Simulation summary

1. diamond(111), with one H on each top C atom, after replacing 9.1 H per nm² by Cl, removal of one surface atom as CCl2(g), 0.88 nm² cell: RPBE//r2SCAN+rVV10 (remark: not checked against measurements; an upper bound) E_removal (easiest site found, any ligands from the surface) 5.16 eV
2. adsorbed OH on the iridium (211) surface already bearing 1.6 methylcyclopentadienyl groups per square nanometer, cell cross-section 1.82 nm^2: RPBE//rev-vdW-DF2 (remark: the same calculation in rev-vdW-DF2 missed its lab check on clean surfaces) formation energy referenced to gas-phase H2O and H2 -0.21 eV
3. OH-terminated α-cristobalite SiO2(101) with 4.9 OH nm⁻² as single silanols, reaction O-AlEt2* + H → O-AlEt* + C2H6 (ligand's removal by a hydrogen atom; following O-H* + AlEt3 → O-AlEt2* + C2H6; the grafted Al is bonded to one O and one OH of the surface), slab area 1.63 nm² per cell: HSE06-D3(BJ)//r2SCAN+rVV10 calculated thin-slab band gap including surface states before the reaction 5.11 eV, vacuum-aligned highest occupied eigenvalue of the initial slab -6.53 eV, pre-reaction slab LUMO (vs. vacuum) -1.42 eV, calculated thin-slab band gap with surface states for the activated complex 1.75 eV, calculated energy gap of the reacted thin slab including surface states once any gaseous product has left 2.49 eV, highest occupied level of the slab relative to the vacuum level after the reaction and removal of any gaseous product -4.46 eV
4. HCOOH* → HCOO* + H* on EtCp-precovered Ru(10-15) (1.8 EtCp/nm²), cell cross-section 1.69 nm^2: RPBE//rev-vdW-DF2 (remark: the clean surface's cell may differ in width) ΔEa,app (covered − clean), with gas-phase reference states 0.15 eV
5. Cl_i in the interfacial region of Si4O5N2 on Si(001), interface 2, 0.1 Å deep in Si, 1 bonded Si neighbours when charged +1, 1 when charged -1: HISS (remark: one site in one model; includes a wider rearrangement of the stack; the defect moves or rebonds away from this site; not converged with the cell's size; the same calculation in HSE06 missed its lab check) +1/-1 trap level above the silicon valence band edge 1.04 eV
6. clean aluminum (111) surface, ordered monolayer of the amine C8H19N (R-NH2 → RNH2*, R = octyl), packing density 4.84 molecules/nm², 1 per supercell: BEEF-vdW on rev-vdW-DF2 geometries (remark: not checked against measurements) bare-surface work function Φ0 4.32 eV
7. (2×1) Si0.5Ge0.5(100) with one hydrogen atom chemisorbed on each atom of the surface dimers, etch step (*Si)Si(OH)3 + H2O(g) → *SiH + Si(OH)4(g) (H2O breaking the last Si-Si back bond; once the site has reacted with 2 H2O), Si center with initial d(Si–O) = 1.63, 1.64, 1.64 Å and d(Si–Si) = 2.35 Å, breaking the 2.35 Å bond, cell area 1.22 nm²: HSE06-D3(BJ)//r2SCAN+rVV10 (remark: not checked against measurements; one random arrangement of the alloy) adsorption energy E_ads before reaction (negative = exothermic) -0.41 eV
8. bromine-terminated silicon (100) in the 2×1 reconstruction (one Br at each end of every dimer), one impact of a neutral 25 eV Ar atom, incidence angle 0° from the normal, aiming point displaced 0.1 Å from the centre of the widest gap between the outermost atoms, closest approach of the incident line 1.90 Å to Si 1.2 Å down and 0.15 Å to Si 2.5 Å down from the top, substrate temperature 0 K, depths taken below the uppermost host atom, with negative values above it: r2SCAN molecular dynamics (remark: one trajectory, not a mean) projectile kinetic energy Ek at time 568 fs 0.02 eV